Calculated properties

CuGe2As3 in Imm2 was studied in r²SCAN-L (remark: doubtful: it includes the strain energy of another functional's geometry), where its formation energy equals -0.04 eV atom⁻¹.
ordered CdS₀.₂Se₀.₆Te₀.₂ in R3m was studied in DFT-PBEsol, where its formation energy equals -0.53 eV atom⁻¹.
Within rev-vdW-DF2, Co3Pt2Al in P4/mmm (remark: doubtful: it includes the strain energy of another functional's geometry) is found to have a formation energy of -0.18 eV atom⁻¹.
Within PET-MAD-S 1.6 (machine-learned potential), Sr3ZnIn in Cmcm is found to have a formation energy of -0.31 eV atom⁻¹.
BaSrSnGeN4 in I-4 was studied in SCAN (remark: doubtful: it includes the strain energy of another functional's geometry), where its formation energy equals -0.50 eV atom⁻¹.
SnPbCd₃Se₂Te₃ in C2 was studied in DFT-PBEsol, where its formation energy equals -0.35 eV atom⁻¹.
Within SevenNet-l3i5 (machine-learned potential), Sn₃Ni₃Ca₂BaGe₆ in Fmm2 is found to have a formation energy of -0.42 eV atom⁻¹.
Sn₂GeZnO₄ in Pm was studied in r²SCAN+rVV10, where its formation energy equals -1.29 eV atom⁻¹.
Ni₃Co₂ in C2/m was studied in DFT-r2SCAN, where its formation energy equals -0.01 eV atom⁻¹.
AlAgSiTe₄ in I-4 was studied in r²SCAN+D3(BJ) (remark: doubtful: it includes the strain energy of another functional's geometry), where its formation energy equals -0.27 eV atom⁻¹.
Within DFT-PBEsol, a 2D slab of PdVTe₄ in Cm (1-layer) (remark: doubtful: it includes the strain energy of another functional's geometry) is found to have a formation energy of -0.18 eV atom⁻¹.
AgRbC₂ in P4/mmm was studied in DFT-HSE06, where its formation energy equals 0.34 eV atom⁻¹.
Within DFT (LDA), MoNb₂ZrN₄ in P3m1 (remark: doubtful: it includes the strain energy of another functional's geometry) is found to have a formation energy of -1.63 eV atom⁻¹.
A sheet of Ge4SeSTe2 was studied in rMS-RPBEl (remark: doubtful: it includes the strain energy of another functional's geometry), where its formation energy equals -0.06 eV atom⁻¹.
Sc5SiTe4 in I4/m was studied in DFT-HSE06 (remark: doubtful: it includes the strain energy of another functional's geometry), where its formation energy equals -1.24 eV atom⁻¹.
Within revTPSS, Cr₂SrK₂O₈ in R-3m (remark: doubtful: it includes the strain energy of another functional's geometry) is found to have a formation energy of -2.07 eV atom⁻¹.
layered hexagonal MoMgN₂ was studied in r²SCAN+D3(BJ), where its formation energy equals -1.13 eV atom⁻¹.
Cu₂Co₂AlTa in Imm2 was studied in PET-OMat-S (machine-learned potential), where its formation energy equals -0.10 eV atom⁻¹.
Ta₂CuO₆ in Imm2 was studied in DFT-r2SCAN, where its formation energy equals -2.50 eV atom⁻¹.
ordered CoGe₁.₅Sn₀.₅ in Aem2 was studied in PET-OMat-S (machine-learned potential), where its formation energy equals -0.09 eV atom⁻¹.
Within SCAN, Ba2SeTe in Pmmn (remark: doubtful: it includes the strain energy of another functional's geometry) is found to have a formation energy of -2.18 eV atom⁻¹.
CsCNSe in Pnma was studied in PET-MAD-S 1.6 (machine-learned potential), where its formation energy equals -0.51 eV atom⁻¹.
Within DFT-HSE06, ordered CdAs₁.₇₅P₀.₂₅ in P1 is found to have a formation energy of -0.16 eV atom⁻¹.
Within DFT (LDA), Pb₅SnSe₈ in C2/m (remark: doubtful: it includes the strain energy of another functional's geometry) is found to have a formation energy of -0.28 eV atom⁻¹.